Computed values

Formula; Space group; Case; Functional; Result; observed
Al3Ga2In3P8; Pm; -; LAK; "calculated largest energy gap near the Fermi level 1.988 eV; calculated highest occupied to lowest unoccupied eigenvalue gap 1.988 eV"; -
SnPb3S4; P2_1/m; (0 1 0) face, 10.3 Å film; PBEsol; valence band maximum below the vacuum level 4.34 eV; -
rock-salt strontium oxide; Fm-3m; tungsten incorporated on the strontium sublattice, 1 in 16; revTPSS; "calculated largest energy gap near the Fermi level 2.341 eV; calculated highest occupied to lowest unoccupied eigenvalue gap 0.000 eV"; undoped SrO (Fm-3m): band gap = 5.8 eV
CdAg2P2S6; C2/c; ultrathin sheet, 2 layers; HSE03; EA 3.81 eV; -